DFT results

Q: What does r²SCAN+rVV10 give for a Ga atom (in C2H6GaN; bonded to N, and to 2 O of the surface) of the adsorbed product of the step O-Ga(NMe2)2* + H → O-Ga(NMe2)* + HNMe2 (earlier: Ga(NMe2)3 monomer binds at O-H and loses NMe2 as HNMe2) on (101) surface of α-cristobalite SiO2 with a single-silanol density of 4.9 nm⁻² (coverage 0.61 per nm²) (remark: the product may have lower forms)?
A: The internuclear distance of the gallium-nitrogen bond is 1.93 Å, the shortest Ga–O bond length to the surface is 1.82 Å, the length of the longest bond from gallium to surface oxygen is 2.21 Å and the height above the topmost non-hydrogen atom of the adsorbate-free surface is 1.0 Å.